Calculated properties

OH-terminated amorphous SiO2 (4.1 OH nm⁻²), reaction OH* + MeSO3H → O3SMe* + H2O (MeSO3H = methanesulfonic acid), cell footprint 1.45 nm² | ωB97M-V//r2SCAN+rVV10 (remark: r2SCAN+rVV10 missed its lab check on barriers; one patch of a glass that a learned potential made; the slab has a lower form) | transition-state energy relative to the adsorbed state 0.72 eV | transition-state energy relative to the separated reactants -0.53 eV
(111)-oriented silicon in which every top surface atom carries one H atom, etch step (*Si)SiH2Cl + HCl(g) → *SiH + SiH2Cl2(g) (HCl breaking the last Si-Si back bond), computational cell spanning 1.15 nm² in the surface plane | rev-vdW-DF2//r2SCAN+rVV10 (remark: r2SCAN+rVV10 missed its lab check on barriers) | ΔE‡ relative to the adsorbed reactants 1.41 eV | transition-state energy relative to the separated reactants 1.19 eV | reverse barrier height measured from the adsorbed product state 1.95 eV